First-principles data

AlHgSbS (R3m, rhombohedral) | PET-OMat-S (machine-learned potential) | lowest optical phonon at the zone centre (negative if imaginary): 27.16 cm⁻¹
NiAl3 (Pmmm), +1.6% biaxial strain in the (001) plane | DFT (LDA) | volume: 13.5 Å³/atom